Within MS1, KNi2TeSe (space group Cmcm, No. 63) (remark: doubtful: it includes the strain energy of another functional's geometry) is found to have a formation energy referenced to the I4/mmm phases of KNi2Te2 and KNi2Se2 of -10.07 meV/atom.